- homogeneous gas-phase ligand metathesis ScCl<sub>3</sub> + SiH<sub>3</sub>N(CH<sub>3</sub>)<sub>2</sub> → Sc(N(CH<sub>3</sub>)<sub>2</sub>)Cl<sub>2</sub> + SiH<sub>3</sub>Cl: ωB97X-D3(BJ) Sc–Cl interatomic distance for the bond that reacts in the first reactant 2.27 Å, MBO of the reacting Sc–Cl bond in reactant 1 1.09, net charge on the Sc atom in reactant 1 by Hirshfeld partitioning 0.70 e, length of the reacting Si–N bond in the second reactant 1.72 Å, BO_Mayer(Si–N) of the reacting bond in reactant 2 1.11, Si Hirshfeld charge (reactant 2) 0.34 e
- gaseous ScCl3⁻, doublet, anion of: scandium trichloride: ωB97X-D3(BJ) center-to-ligand Sc-Cl separation 2.396 Å, Cl–Sc–Cl valence angle 120 degrees
- the reactant complex of the gas-phase silylation ScCl3 + Si2H6 → Sc(SiH3)Cl2 + SiH3Cl, singlet: ωB97X-D3(BJ) r(Sc–Cl) of the scissile bond 2.29 Å, Mayer bond order for the scandium–chlorine bond that undergoes cleavage in the reaction 1.03, bond length d_Si–Si of the cleaving bond 2.34 Å, Si–Si Mayer bond order (breaking bond) 0.91, scandium–silicon distance for the bond that the reaction forms 3.16 Å, Sc-Si Mayer bond order (bond formed by the reaction) 0.20
- gas-phase silyl group transfer between ScCl<sub>3</sub> and SiH<sub>4</sub> producing Sc(SiH<sub>3</sub>)Cl<sub>2</sub> and HCl: ωB97X-D3(BJ) Sc–Cl interatomic distance for the bond that reacts in the first reactant 2.27 Å, MBO of the reacting Sc–Cl bond in reactant 1 1.09, net charge on the Sc atom in reactant 1 by Hirshfeld partitioning 0.70 e, length of the reacting H–Si bond in the second reactant 1.48 Å, BO_Mayer(H–Si) of the reacting bond in reactant 2 0.96
- the reactant complex of the gas-phase protolysis ScCl3 + HI → ScCl2I + HCl, singlet: ωB97X-D3(BJ) r(Sc–Cl) of the scissile bond 2.28 Å, Mayer bond order for the scandium–chlorine bond that undergoes cleavage in the reaction 1.06, r(H–I) of the scissile bond 1.61 Å, Mayer bond order for the hydrogen–iodine bond that undergoes cleavage in the reaction 0.96, scandium–iodine distance for the bond that the reaction forms 2.90 Å, Sc-I Mayer bond order (bond formed by the reaction) 0.43
- gaseous ScCl2(NEtMe): PBE0-D3(BJ) d_Sc-Cl (central atom-ligand bond) 2.313 Å, d_Sc-N (central atom-ligand bond) 1.936 Å, q<sub>IAO</sub> of the central Sc 1.31 e, QTAIM atomic charge q(Sc) at the central atom 1.97 e
- ScCl3 + (CH3)2NNH2 → Sc(CH3N(CH3)NH)Cl2 + HCl (protonolysis, gas phase): ωB97X-D3(BJ) Sc–Cl interatomic distance for the bond that reacts in the first reactant 2.27 Å, MBO of the reacting Sc–Cl bond in reactant 1 1.09, net charge on the Sc atom in reactant 1 by Hirshfeld partitioning 0.70 e, length of the reacting H–N bond in the second reactant 1.01 Å, BO_Mayer(H–N) of the reacting bond in reactant 2 0.99
- gaseous ScCl2(NMe2): PBE0-D3(BJ) d_Sc-Cl (central atom-ligand bond) 2.311 Å, d_Sc-N (central atom-ligand bond) 1.937 Å, q<sub>IAO</sub> of the central Sc 1.31 e, QTAIM atomic charge q(Sc) at the central atom 1.97 e
- gaseous ScCl2(hmds), hmds: bis(trimethylsilyl)amido: PBE0-D3(BJ) d_Sc-Cl (central atom-ligand bond) 2.326 Å, d_Sc-N (central atom-ligand bond) 1.978 Å, q<sub>IAO</sub> of the central Sc 1.29 e, QTAIM atomic charge q(Sc) at the central atom 1.99 e
- reactant complex (RC) for the insertion reaction ScCl<sub>3</sub> + SiCl<sub>2</sub> → Sc(SiCl<sub>3</sub>)Cl<sub>2</sub> in the gas phase, singlet: ωB97X-D3(BJ) r(Sc–Cl) of the scissile bond 2.44 Å, Mayer bond order for the scandium–chlorine bond that undergoes cleavage in the reaction 0.59, scandium–silicon distance for the bond that the reaction forms 3.33 Å, Sc-Si Mayer bond order (bond formed by the reaction) 0.04, silicon–chlorine distance for the bond that the reaction forms 2.35 Å, Si-Cl Mayer bond order (bond formed by the reaction) 0.65
- reactant complex of the gas-phase ligand exchange ScCp2Cl + AlH3 → ScHCp2 + AlH2Cl, singlet: ωB97X-D3(BJ) r(Sc–Cl) of the scissile bond 2.36 Å, Mayer bond order for the scandium–chlorine bond that undergoes cleavage in the reaction 1.04, r(Al–H) of the scissile bond 1.64 Å, Mayer bond order for the aluminum–hydrogen bond that undergoes cleavage in the reaction 0.59, scandium–hydrogen distance for the bond that the reaction forms 1.96 Å, Sc-H Mayer bond order (bond formed by the reaction) 0.36